Simulation summary

* free-standing (001) slab of polar orthorhombic (Pca21) ZrO2 with 6 cation layers, polar axis c, in-plane lattice relaxed, with areas as cut, with 1 × (OH⁻ added on the positive face and H⁺ added on the negative face) per 27 Å² cell: r2SCAN+rVV10 (remark: not checked against measurements) cation sublattice layer spacing L1–L2 (L1 at the positive face of the polarization P) 2.442 Å, cation sublattice layer spacing L2–L3 (L1 at the positive face of the polarization P) 2.535 Å, cation sublattice layer spacing L3–L4 (L1 at the positive face of the polarization P) 2.530 Å, cation sublattice layer spacing L4–L5 (L1 at the positive face of the polarization P) 2.560 Å, cation sublattice layer spacing L5–L6 (L1 at the positive face of the polarization P) 2.511 Å
* M-phase (P21/c) Hf0.5Zr0.5O2 (010) film with 6 layers of metal ions and vacuum on both sides, Hf and Zr in alternate planes, at -3% biaxial strain, bare: r2SCAN+rVV10 (remark: not checked against measurements) vertical distance from cation layer 1 to cation layer 2, counted from the face where the vacuum level is higher 2.466 Å, vertical distance from cation layer 2 to cation layer 3, counted from the face where the vacuum level is higher 2.716 Å, vertical distance from cation layer 3 to cation layer 4, counted from the face where the vacuum level is higher 2.645 Å, vertical distance from cation layer 4 to cation layer 5, counted from the face where the vacuum level is higher 2.712 Å, vertical distance from cation layer 5 to cation layer 6, counted from the face where the vacuum level is higher 2.473 Å
* a free-standing (110) film of 4 cation layers cut from rutile (P42/mnm) TiO2, 2×1 cell, with 1 H2O taken up on each face per 38 Å² cell: r2SCAN+rVV10 (remark: not checked against measurements) vertical distance from cation layer 1 to cation layer 2, counted from the surface and averaged over the upper and lower faces 3.247 Å, vertical distance from cation layer 2 to cation layer 3, counted from the surface and averaged over the upper and lower faces 3.331 Å
* freestanding GaN thin film with (0001) orientation and 2 cation layers derived from the wurtzite structure (P63mc), bare, faces named by its polarization as cut: r2SCAN+rVV10 (remark: not checked against measurements; the film left that phase as it relaxed, and what it became depends on the search) cation sublattice layer spacing L1–L2 (L1 at the positive face of the polarization P) 2.382 Å
* a free-standing (110) film of 4 cation layers cut from non-polar orthorhombic (Pbcn) HfO2, indexed on a 4.9 × 5.7 × 5.2 Å cell, with 3 H2O taken up on each face per 39 Å² cell: r2SCAN+rVV10 (remark: not checked against measurements) vertical distance from cation layer 1 to cation layer 2, counted from the surface and averaged over the upper and lower faces 3.713 Å, vertical distance from cation layer 2 to cation layer 3, counted from the surface and averaged over the upper and lower faces 3.722 Å